W2Ga5 (P4/mbm): calculated and measured properties

Lattice constant a. Calculations give 9.078 Å with DFT-PBEsol. Measurements give 8.948 Å (Hg5Mn2 type, tetragonal, synthesised at 77 kbar).

Lattice constant c. Calculations give 2.702 Å with DFT-PBEsol. In the lab it is 2.674 Å (Hg5Mn2 type, tetragonal, synthesised at 77 kbar).